| formula | space group | method | calculated band gap E_g [eV] |
|---|---|---|---|
| TaW2Mo13 | P4/mmm | HSE06 | 0.00 |